Simulation summary

nickel antimonide Ni2Sb (P4/nmm) / r2SCAN / density: 9.22 g/cm3 / energy relative to competing phases: 49 meV/atom / electronic density of states at the Fermi level N(EF): 0.78 per eV per atom
intermetallic NiPt2 (R-3m) / r2SCAN / modulus of rigidity: 81 GPa / Young's modulus: 217 GPa